DFT results

Formula, Case, Functional, Remark, Result
La-substituted Hf site in an a-HfO2 stack with TiN(001) electrodes on both sides and 5.2 more O per square nanometre, "at interface 1, 2.9 Å away from the last atomic plane of the electrode, bonded to 1×N and 7×O, 8.6×10¹³ cm⁻²", LAK, one site in one model; includes a wider rearrangement of the stack; not checked against measurements, "formation energy for an electron chemical potential equal to the electrode Fermi level, using double-hcp La and hcp Hf as elemental references -0.01 eV"
F substituting for O in a TiN(001)/monoclinic ZrO2(010)/TiN(001) stack carrying 5.5 extra O atoms per nm², "in the m-ZrO2 dielectric, 10.0 Å from the terminating plane of the electrode at interface 1, first shell of 3 Zr, density per area 9.2×10¹³ cm⁻²", LAK, one site in one model; not checked against measurements, formation energy with the electron reservoir at the electrode Fermi level and F2 and O2 molecules as the atomic reservoirs -0.30 eV